First-principles data

r2SCAN+rVV10 run on Mo(110) slab with a p(2×1) array of O adatoms in threefold-coordinated hollows (½ monolayer), surface Mo atom (bonded to 2 O and 10 Mo, and to O of the adsorbate; 1.1 Å below the adsorbate-free surface's top heavy atom) beside intact adsorbed EtCOOH, surface coverage 0.89 nm⁻² finished: smallest bond length d(Mo–O) = 2.04 Å, largest bond length d(Mo–O) = 2.08 Å, length of the shortest molybdenum–molybdenum bond = 2.62 Å, longest Mo–Mo bond length = 3.19 Å, surface–adsorbate Mo–O bond length = 2.31 Å